Calculated properties

AuFe₃La₂Si₄ in #115 | DFT-r2SCAN (remark: not the ground state) | mean density of states in a window of roughly ±0.2 eV centred on EF 0.446 states/eV per atom | near-EF spin polarization -30.91 % | largest single-site spin moment (m_max) 2.780 μ_B